Computed values

formula, symmetry, theory, result
InAlGaScO6, R3, DFT (LDA), density 5.702 g/cm³; mean distance to the nearest neighbour 1.945 Å; lattice constant a 5.114 Å; lattice constant c 13.60 Å; mean distance from Al to its 6 nearest neighbours 1.924 Å; mean distance from In to its 6 nearest neighbours 2.164 Å
Ga3InSc4N8, P2/m, DFT-PBEsol, density 5.879 g/cm³; mean distance to the nearest neighbour 2.120 Å; lattice constant a 5.462 Å; lattice constant b 3.108 Å; lattice constant c 10.39 Å; β of the conventional cell 99.52 °
Al3InSc2N6, P31m, DFT-PBEsol, density 4.096 g/cm³; mean distance to the nearest neighbour 1.944 Å; lattice constant a 5.685 Å; lattice constant c 5.354 Å; mean distance from In to its 4 nearest neighbours 2.118 Å; mean distance from Sc to its 4 nearest neighbours 2.055 Å
Cu2BrCl, Cm, DFT-PBE, density 4.646 g/cm³; mean distance to the nearest neighbour 2.374 Å; lattice constant a 6.813 Å; lattice constant b 11.77 Å; lattice constant c 6.482 Å; β of the conventional cell 90.01 °
NaLiCO3, C2/m, DFT-PBE, density 2.172 g/cm³; mean distance to the nearest neighbour 1.594 Å; lattice constant a 8.569 Å; lattice constant b 5.485 Å; lattice constant c 6.123 Å; β of the conventional cell 107.2 °
Sn2TiHfO8, P3m1, DFT-PBE, density 2.877 g/cm³; mean distance to the nearest neighbour 1.881 Å; lattice constant a 6.222 Å; lattice constant c 10.19 Å; mean distance from Ti to its 4 nearest neighbours 1.815 Å; mean distance from Sn to its 4 nearest neighbours 1.943 Å
Sb4Se3SI4, Pm, PBE+D3(BJ), density 5.779 g/cm³; mean distance to the nearest neighbour 2.792 Å; lattice constant a 8.587 Å; lattice constant b 4.096 Å; lattice constant c 10.32 Å; β of the conventional cell 90.41 °
Sr4Se3S, Pm-3m, DFT-r2SCAN, density 4.270 g/cm³; mean distance to the nearest neighbour 3.111 Å; lattice constant a 6.222 Å; mean distance from Se to its 6 nearest neighbours 3.111 Å; mean distance from S to its 6 nearest neighbours 3.111 Å
Mo3WSe3S3Te2, Pm, PBE+D3(BJ), density 7.351 g/cm³; mean distance to the nearest neighbour 2.484 Å; lattice constant a 5.650 Å; lattice constant b 3.283 Å; lattice constant c 12.91 Å; β of the conventional cell 90.55 °
Pd3CuNi2Co2, Pmm2, DFT-PBE, density 10.00 g/cm³; mean distance to the nearest neighbour 2.538 Å; lattice constant a 2.693 Å; lattice constant b 3.504 Å; lattice constant c 10.87 Å; mean distance from Cu to its 12 nearest neighbours 2.682 Å
MgCdSn2Si4O12, C2, DFT-r2SCAN, density 4.572 g/cm³; mean distance to the nearest neighbour 1.740 Å; lattice constant a 10.34 Å; lattice constant b 9.140 Å; lattice constant c 5.415 Å; β of the conventional cell 105.5 °
Si7C, Cm, DFT-r2SCAN, density 2.429 g/cm³; mean distance to the nearest neighbour 2.132 Å; lattice constant a 12.82 Å; lattice constant b 3.642 Å; lattice constant c 6.132 Å; β of the conventional cell 95.33 °
Cs2H2SeSO8, Pc, DFT-PBEsol, density 3.560 g/cm³; mean distance to the nearest neighbour 1.604 Å; lattice constant a 8.266 Å; lattice constant b 5.927 Å; lattice constant c 11.18 Å; β of the conventional cell 120.3 °
Pt2Pd4Ge3, Amm2, DFT-r2SCAN, density 12.48 g/cm³; mean distance to the nearest neighbour 2.516 Å; lattice constant a 3.624 Å; lattice constant b 11.47 Å; lattice constant c 6.613 Å; mean distance from Pt to its 10 nearest neighbours 2.758 Å
SiGe2N4, P21/m, DFT-PBEsol, density 4.642 g/cm³; mean distance to the nearest neighbour 1.778 Å; lattice constant a 7.883 Å; lattice constant b 3.024 Å; lattice constant c 7.916 Å; β of the conventional cell 119.6 °
CoMnCs4S4, I222, DFT-PBE, density 3.860 g/cm³; mean distance to the nearest neighbour 2.813 Å; lattice constant a 6.402 Å; lattice constant b 7.435 Å; lattice constant c 13.99 Å; mean distance from Mn to its 4 nearest neighbours 2.443 Å
Pb3ZrHf2O9, Amm2, DFT-r2SCAN, density 9.363 g/cm³; mean distance to the nearest neighbour 2.101 Å; lattice constant a 4.118 Å; lattice constant b 17.55 Å; lattice constant c 5.956 Å; mean distance from Hf to its 6 nearest neighbours 2.082 Å
Al4Y, Imma, DFT-PBEsol, density 3.510 g/cm³; mean distance to the nearest neighbour 2.768 Å; lattice constant a 4.426 Å; lattice constant b 6.186 Å; lattice constant c 13.60 Å; mean distance from Y to its 13 nearest neighbours 3.086 Å
WMoTa2O11, R3m, PBE+D3(BJ), density 5.741 g/cm³; mean distance to the nearest neighbour 1.817 Å; lattice constant a 5.677 Å; lattice constant c 25.43 Å; mean distance from Mo to its 4 nearest neighbours 1.773 Å; mean distance from W to its 4 nearest neighbours 1.785 Å
NbK3Se4, R3c, DFT-r2SCAN, density 3.349 g/cm³; mean distance to the nearest neighbour 2.753 Å; lattice constant a 11.76 Å; lattice constant c 13.06 Å; mean distance from Nb to its 4 nearest neighbours 2.413 Å
Ga7As3PSb3, P1, DFT-PBE, density 5.114 g/cm³; mean distance to the nearest neighbour 2.499 Å; lattice constant a 7.225 Å; lattice constant b 7.231 Å; lattice constant c 7.236 Å; mean distance from As to its 4 nearest neighbours 2.507 Å
ScInLa2O6, R3, DFT-PBEsol, density 6.466 g/cm³; mean distance to the nearest neighbour 2.150 Å; lattice constant a 5.789 Å; lattice constant c 14.17 Å; mean distance from In to its 6 nearest neighbours 2.167 Å; mean distance from La to its 6 nearest neighbours 2.479 Å
ZnCd4MgSe3S3, Pm, DFT (LDA), density 4.968 g/cm³; mean distance to the nearest neighbour 2.454 Å; lattice constant a 7.097 Å; lattice constant b 4.082 Å; lattice constant c 10.06 Å; β of the conventional cell 90.03 °
ordered Cd0.5Zn0.5Te, Cm, DFT-PBEsol, density 5.822 g/cm³; mean distance to the nearest neighbour 2.673 Å; lattice constant a 14.69 Å; lattice constant b 4.424 Å; lattice constant c 7.713 Å; β of the conventional cell 99.80 °
SnC3Si20, P3m1, DFT-PBE, density 2.712 g/cm³; mean distance to the nearest neighbour 2.178 Å; lattice constant a 7.464 Å; lattice constant c 9.094 Å; mean distance from Sn to its 4 nearest neighbours 2.564 Å; mean distance from C to its 4 nearest neighbours 2.074 Å
Cd3Li, Pm-3m, DFT-PBE, density 6.878 g/cm³; lattice constant a 4.364 Å; mean distance from Cd to its 12 nearest neighbours 3.086 Å
Rh4NiY, Cmmm, DFT-PBEsol, density 9.898 g/cm³; mean distance to the nearest neighbour 2.572 Å; lattice constant a 5.181 Å; lattice constant b 8.575 Å; lattice constant c 4.223 Å; mean distance from Ni to its 6 nearest neighbours 2.503 Å
Zr7HfC3N5, Cm, DFT-r2SCAN, density 7.743 g/cm³; mean distance to the nearest neighbour 2.287 Å; lattice constant a 11.33 Å; lattice constant b 6.545 Å; lattice constant c 5.662 Å; β of the conventional cell 109.5 °
Cd2ZnO3, C2/m, DFT-PBEsol, density 7.826 g/cm³; mean distance to the nearest neighbour 2.169 Å; lattice constant a 10.09 Å; lattice constant b 4.619 Å; lattice constant c 6.478 Å; β of the conventional cell 108.1 °
HfScW2VMo, Cm, DFT-r2SCAN, density 11.55 g/cm³; mean distance to the nearest neighbour 2.792 Å; lattice constant a 9.174 Å; lattice constant b 5.356 Å; lattice constant c 5.261 Å; β of the conventional cell 124.8 °
Pb2Cs2I3ClBr2, Fmmm, DFT-PBEsol, density 4.787 g/cm³; mean distance to the nearest neighbour 3.203 Å; lattice constant a 11.72 Å; lattice constant b 11.87 Å; lattice constant c 12.53 Å; mean distance from Cl to its 2 nearest neighbours 2.808 Å
ordered Sn0.375Si0.125Ge0.5, P-43m, DFT-PBE, density 5.044 g/cm³; mean distance to the nearest neighbour 2.555 Å; lattice constant a 6.056 Å; mean distance from Sn to its 4 nearest neighbours 2.671 Å; mean distance from Si to its 4 nearest neighbours 2.485 Å